DFT results

1. Co1 Ir1 Mn2 Pt4 (space group #123), 1/1 SL: DFT (PBEsol) elastic constant C11 350.0 GPa, elastic constant C12 204.9 GPa, elastic constant C13 177.5 GPa, elastic constant C33 363.1 GPa, elastic constant C44 151.0 GPa, Poisson's ratio (Hill average) 0.284
2. ordered ZrVGe0.5Si0.5 (space group #99): WC density of states within about 0.4 eV of the Fermi level 0.526 states/eV per atom
3. Co1 Fe1 Ni2 (space group #123): DFT (LDA) density of states within about 0.4 eV of the Fermi level 0.946 states/eV per atom, spin polarisation near the Fermi level -37.55 %, largest spin moment on one atom 2.600 μB
4. Ca1 Ge1 Mg1 N4 Si1 (space group #82), 1/1 SL: PET-OMat-S (machine-learned potential) shear modulus (Hill average) 65.93 GPa, Young's modulus (Hill average) 168.4 GPa, elastic constant C11 288.0 GPa, elastic constant C12 71.93 GPa, elastic constant C13 110.6 GPa, elastic constant C33 110.4 GPa
5. Ba8 Ge1 P2 Pb1 (space group #123), 1/1 SL: hybrid DFT (HSE06) volume 42.0 Å³ per atom
6. ordered NbSe0.5S0.5 (space group #25), 3/3 SL: SOGGA volume 16.0 Å³ per atom
7. HfMn2AsP (space group P4/mmm), 1 + 1 superlattice: DFT (LDA) (remark: doubtful: it includes the strain energy of another functional's geometry) formation energy -0.62 eV per atom
8. Sc2HfZrN4 (space group P4/mmm), 1 + 1 superlattice: DFT (r2SCAN) formation energy -2.17 eV per atom
9. Cr4 Hf1 Nb1 (space group #216): DFT (PBEsol) formation energy -0.09 eV per atom
10. Br2 Cl2 Li1 Tl1 (space group #11), 2/2 SL: rev-vdW-DF2 density 4.668 g/cm³, mean distance to the nearest neighbour 2.589 Å, lattice constant a 6.574 Å, lattice constant b 3.970 Å, lattice constant c 12.06 Å, β of the conventional cell 91.79 °
11. Al1 Ru1 Ti1 (space group #51), 2/2 SL: hybrid DFT (HSE06) formation energy -0.57 eV per atom
12. Bi1 Cs2 S4 Sb1 (space group #160), 2/2 SL: hybrid DFT (HSE06) density 5.035 g/cm³, mean distance to the nearest neighbour 2.981 Å, lattice constant a 4.127 Å, lattice constant c 97.26 Å, mean distance from Bi to its 6 nearest neighbours 2.845 Å, mean distance from Sb to its 6 nearest neighbours 2.802 Å
13. CuAgP2N4 (space group I-4), 1 + 1 superlattice: DFT (r2SCAN) electron effective mass 0.45 electron masses
14. zircon-type scandium(III) phosphate (space group #141): vdW-DF-cx (remark: doubtful: it includes the strain energy of another functional's geometry) formation energy -3.05 eV per atom
15. CaYS2 (space group P4/mmm): DFT (LDA) density of states within about 0.4 eV of the Fermi level 0.292 states/eV per atom
16. As1 Mo1 P1 (space group #29), 2/2 SL: hybrid DFT (HSE06) formation energy -0.44 eV per atom